Calculations on 4H-SiC:V (P63mc, [V] = 3.0×10²¹ cm⁻³, 6.25% of Si sites) (periodic array of neutral dopants, site beside 4 C (quasi-cubic), at the undoped r2SCAN lattice, no spin-orbit coupling) with HSE06 on r2SCAN geometries (remark: not checked against measurements) yield a centroid of the second-lowest majority-spin V d band in the conduction band, measured from the valence band maximum of 3.88 eV, an onset of the second-lowest majority-spin V d-derived conduction-band level above the VBM of 3.74 eV, a top of the second-lowest majority-spin V d-derived conduction-band level, measured from the valence band maximum of 4.01 eV, a filling of the second-lowest majority-spin V d level in the conduction band of 0.0 % and a V character of the second-lowest majority-spin V d resonance in the conduction band of 56 %.